Computed values

In1 Sn1 [C222] was studied in DFT-PBE (remark: doubtful: it includes the strain energy of another functional's geometry), where its energy of formation equals 0.07 eV/atom.